crystal	case	theory	remark	base-10 logarithm of the per-molecule reaction rate in s⁻¹ at 200 °C and p(co-reactant) = 100 Pa	base-10 logarithm of the per-molecule reaction rate in s⁻¹ at 300 °C and p(co-reactant) = 100 Pa	base-10 logarithm of the per-molecule reaction rate in s⁻¹ at 400 °C and p(co-reactant) = 100 Pa
gas-phase reaction Co(MeCp)(chd) + H2 → CoH(chd) + MeCpH	chd: 1,3-cyclohexadiene	transition-state theory on ωB97M(2)//PBE0-D3(BJ)	not checked against measurements; the saddle lies below the separated products; far from the other functionals; the products need a change of spin; oxidative addition wasn't searched	-32.5	-24.8	-19.5